Calculations on Ti2CN (space group R-3m) with DFT (PBE) yield a lattice constant a of 3.030 Å and a lattice constant c of 14.91 Å.
Calculations on F incorporated on the O sublattice (F_O) (site 1 of 3) in RuIr3O8 (space group Cmmm) (6.25% F-doped) with DFT (PBEsol) yield a lattice constant a of 6.392 Å, a lattice constant b of 6.330 Å, a lattice constant c of 6.311 Å, a mean distance from the doped site to its 3 nearest neighbours of 2.079 Å and a change in volume per atom of 1.072 %.
Calculations on fluorite cadmium difluoride with DFT (PBEsol) yield a lattice constant a of 5.396 Å, a density of 6.358 g/cm³, a mean distance to the nearest neighbour of 2.337 Å and a mean distance from Cd to its 8 nearest neighbours of 2.337 Å. Experiment gives it a = 5.39 Å (cF12) and a density of 6.382 g/cm³ (293 K, given as specific gravity).
With DFT (r2SCAN), we obtain for Ti3Nb2CN4 (space group Cm) a lattice constant a of 10.14 Å, a lattice constant b of 3.062 Å, a lattice constant c of 7.515 Å and a β of the conventional cell of 119.7 °.
With DFT (r2SCAN), we obtain for Zr incorporated on the Ti sublattice (Zr_Ti) (site 7 of 7) in ordered Hf0.125Ti0.875Si (space group Pm) (1 of 14 replaced) a lattice constant a of 5.049 Å, a lattice constant b of 3.660 Å, a lattice constant c of 13.20 Å, a mean distance from the doped site to its 7 nearest neighbours of 2.693 Å and a change in volume per atom of 1.338 %.
Calculations on Ga substituting for Sn in BaSnF4 (space group P4/nmm) (1 in 4) with PBE+D3(BJ) yield a lattice constant a of 4.343 Å, a lattice constant c of 10.95 Å, a mean distance from the doped site to its 5 nearest neighbours of 2.057 Å and a change in volume per atom of -2.280 %.
Calculations on Sb incorporated on the Ca sublattice (Sb_Ca) in orthorhombic calcium dichloride (space group Pnnm) (12.5% Sb-doped) with DFT (r2SCAN) yield a lattice constant a of 6.368 Å, a lattice constant b of 6.382 Å, a lattice constant c of 4.274 Å, a mean distance from the doped site to its 6 nearest neighbours of 2.900 Å and a change in volume per atom of 3.020 %.
Calculations on Tl incorporated on the Hg sublattice (Tl_Hg) (4-fold site) in PbHg2Zn3Se6 (space group Cm) (1 of 6 replaced) with DFT (PBE) yield a lattice constant a of 15.35 Å, a lattice constant b of 4.167 Å, a lattice constant c of 11.35 Å, a mean distance from the doped site to its 4 nearest neighbours of 2.879 Å and a change in volume per atom of 1.347 %.